1. Sc2GaAlN4 [No. 12]: DFT (r2SCAN) (remark: doubtful) electron effective mass 0.46 m_e
2. Mg2BiSbO6 [No. 148]: SCAN+rVV10 electron effective mass 0.80 m_e
3. BaNaAuF6 [No. 5]: r2SCAN-L (remark: doubtful) electron effective mass 9.07 m_e
4. Ge3SnTe4 [No. 166]: optB86b-vdW (remark: doubtful: the gap is so narrow that the bands may be inverted) electron effective mass 0.05 m_e
5. Ca2CdSeO6 [No. 148]: hybrid DFT (HSE06) electron effective mass 0.43 m_e
6. GaB3N4 [No. 8]: DFT (PBEsol) electron effective mass 0.48 m_e
7. In2AlGa2P4As [No. 8]: DFT (PBEsol) electron effective mass 0.09 m_e
8. LiBrF2 [R-3m]: DFT (r2SCAN) electron effective mass 0.85 m_e
9. ScInN2 [No. 12]: EV93 electron effective mass 0.49 m_e
10. AuAlO2 [No. 33]: DFT (r2SCAN) electron effective mass 1.37 m_e
11. Mg4ZnS3Se2 [No. 160]: r2SCAN+SOC electron effective mass 0.22 m_e
12. YAlF6 [No. 225]: mBEEF electron effective mass 0.64 m_e
13. PbZnTe2 [No. 156]: r2SCAN+rVV10 electron effective mass 0.10 m_e
14. SrSc2HfO6 [No. 146]: HISS electron effective mass 1.05 m_e
15. CsKRb2Te2 [No. 164]: DFT (PBEsol) electron effective mass 0.23 m_e
16. wurtzite-stannite Ag2ZnSiS4: DFT (PBEsol) electron effective mass 0.19 m_e